Calculated properties

Crystal & Symmetry & System & Functional & Remark & Result \\
\hline
FeGe$_2$ & I4/mcm & ε$_{biax}$ = +1.6% in the (110) plane & r2SCAN meta-GGA & - & softest optical mode frequency at q = 0 (negative if unstable) 121.7 cm^-1 \\
K$_2$NbAsO$_6$ & Fm$\bar{3}$m & - & PET-OMAD-S (machine-learned potential) & - & softest optical mode frequency at q = 0 (negative if unstable) 179.0 cm^-1; direction-averaged lattice contribution to the thermal conductivity at room temperature 13.64 W/mK; directionally averaged lattice thermal conductivity at room temperature without isotope scattering 13.74 W/mK \\
Ta$_3$WCo$_2$ & Fmm2 & ε$_{biax}$ = -1.5% in the (001) plane & MACE-MPA-0 (machine-learned potential) & - & softest optical mode frequency at q = 0 (negative if unstable) 92.58 cm^-1 \\
LaPt$_4$Al$_3$ & R$\bar{3}$m & ε$_{biax}$ = +1.5% in the (11$\bar{2}$0) plane & HSE06 hybrid DFT & - & softest optical mode frequency at q = 0 (negative if unstable) 63.51 cm^-1 \\
VRh & Cmmm & [001] axis strained uniaxially by +1.6% & SevenNet-l3i5 (machine-learned potential) & - & softest optical mode frequency at q = 0 (negative if unstable) 76.87 cm^-1 \\
Mn$_2$Ge & P6$_3$/mmc & - & r2SCAN meta-GGA & doubtful: two programs disagree under PBEsol & softest optical mode frequency at q = 0 (negative if unstable) 120.4 cm^-1 \\
K$_2$ThAu$_2$Te$_4$ & C2/m & - & r2SCAN meta-GGA & - & softest optical mode frequency at q = 0 (negative if unstable) 19.45 cm^-1 \\
CaBi$_2$ & Cmcm & - & MACE-MPA-0 (machine-learned potential) & - & softest optical mode frequency at q = 0 (negative if unstable) 15.36 cm^-1 \\